[PBEsol] CdSb2 (No. 164): bulk elastic modulus = 51 GPa
[MACE-MPA-0 (machine-learned potential)] InAl2 (I4/mmm): bulk elastic modulus = 48 GPa
[PBEsol] Co2HfMg (No. 225): bulk elastic modulus = 153 GPa
[MACE-MPA-0 (machine-learned potential)] Ag2In2STe3 (C2): bulk elastic modulus = 38 GPa
[SevenNet-l3i5 (machine-learned potential)] AlCoFe6 (No. 123): bulk elastic modulus = 218 GPa
[PET-MAD-S 1.6 (machine-learned potential)] AgRu5Ta4 (No. 12): bulk elastic modulus = 215 GPa
[SevenNet-0 (machine-learned potential)] InScY6N8 (No. 12): bulk elastic modulus = 157 GPa
[PET-OMat-S (machine-learned potential)] CdNi6Ta (No. 123): bulk elastic modulus = 174 GPa
[PBEsol] chromium titanium aluminum carbide (TiCr2AlC2) (No. 194): bulk elastic modulus = 182 GPa
[r²SCAN] Bi2ZrHf3P2 (No. 156): bulk elastic modulus = 118 GPa
[r²SCAN] lutetium dicarbide (LuC2) (No. 15): bulk elastic modulus = 110 GPa
[r²SCAN] Sn2MgPbS4 (No. 65): bulk elastic modulus = 62 GPa
[PET-OMat-S (machine-learned potential)] Ga5InAg (No. 123) (remark: doubtful: it relaxed to a cell whose proportions differ from the given one's by over 8%): bulk elastic modulus = 40 GPa
[PBEsol] Mg7HgS6Se2 (No. 156): bulk elastic modulus = 56 GPa
[r²SCAN] Pt3Ag2IrMo2 (No. 25): bulk elastic modulus = 244 GPa
[PBEsol] Al2CrNb3Ge2 (No. 156) (remark: not the ground state): bulk elastic modulus = 150 GPa